Computed values

r²SCAN gives monoclinic In2ZnGd [C2/m] (remark: the magnetic order is undecided) a net magnetic moment μ of 0.00 Bohr magnetons per atom.
r2SCAN+rVV10 gives monoclinic GaBiS3 [P2_1/m] a net magnetic moment μ of 0.00 Bohr magnetons per atom.
r2SCAN+rVV10 gives trigonal Sn4LiTe7 [P-3m1] a net magnetic moment μ of 0.00 Bohr magnetons per atom.
r²SCAN gives orthorhombic Al3Ga4Th2 [Cmce] a net magnetic moment μ of 0.00 Bohr magnetons per atom.
r²SCAN gives monoclinic VSbO5 [Cc] a net magnetic moment μ of 0.00 Bohr magnetons per atom.
r²SCAN predicts that monoclinic Ti2CoS4 [C2/m] has a net magnetic moment μ of 0.00 Bohr magnetons per atom.
r²SCAN gives tetragonal MgRb2GeTe4 [I-42m] a net magnetic moment μ of 0.00 Bohr magnetons per atom.
r2SCAN+rVV10 predicts that monoclinic Sr3Ge2P4 [P2_1/c] has a net magnetic moment μ of 0.00 Bohr magnetons per atom.